First-principles data

According to RPBE//r2SCAN+rVV10, the etch step (*O)3SiF + CF2(g) → (*O)2SiF-CF2-*O (CF2 inserting into the Si-O back bond) on amorphous SiO2 with 4.1 OH per nm² (at a site with one Si that starts bonded to F at 1.56, O at 1.61, O at 1.62 and O at 1.63 Å, whose 1.61 Å bond breaks, 1.45 nm² cell) (remark: not checked against measurements; one patch of a glass that a learned potential made; one site of one small amorphous model; the surface is metastable, as it has a lower form) has a ΔE_ads prior to reaction (< 0 when bound) of 0.01 eV, a product energy relative to the separated reactants of -0.17 eV and an energy of reaction from isolated reactants to product at the most favorable site sampled of -1.25 eV.
According to HSE06-D3(BJ)//r2SCAN+rVV10 with a CCSD(T) cluster correction, the etch step (*Si)GeHCl2 + HCl(g) → *SiH + GeHCl3(g) (HCl breaking the last Ge-Si back bond) on Si(111), with one H on each top Si atom (1.15 nm² cell) (remark: not checked against measurements) has a ΔE_ads prior to reaction (< 0 when bound) of -0.23 eV, a reaction energy ΔEr (free reactants → free products) of 0.10 eV, a ΔE (separated reactants → adsorbed products) of -0.25 eV and an energy required to desorb the volatile reaction product of 0.35 eV.
At the rev-vdW-DF2//r2SCAN+rVV10 level, the reaction SiH2Cl2(g) → SiH2Cl* + Cl* (dissociative adsorption; SiH2Cl goes to the Ge atom and Cl to the Si atom) at two bonded surface atoms (bare Si and bare Ge) on otherwise H-terminated Si(110) (cell cross-section 1.25 nm² parallel to the surface) (remark: not checked against measurements) shows an adsorption energy of the reactant before it reacts (negative values mean binding) of -0.35 eV and a reaction energy from separated reactants to product of -1.80 eV.